Computed values

Compound; Space group; Case; Theory; Remark; Result
one Ca atom on free-standing pristine monolayer 1H-WSe2; -; -; HSE06+rVV10 on r2SCAN+rVV10 geometries; not checked against measurements; out-of-plane migration barrier through the layer from the landing site 4.37 eV
HfZrO4; P-1; interstitial Fe, an ordered alloy; DFT-HSE06; "a lower state may be missing; less sure for a partly filled d or f shell; a charge may not be stable; the host's gap may be too narrow; this method missed its lab check"; "(+4/+3) transition level above the valence band 0.28 eV; (+4/+3) transition level below the conduction band 5.17 eV"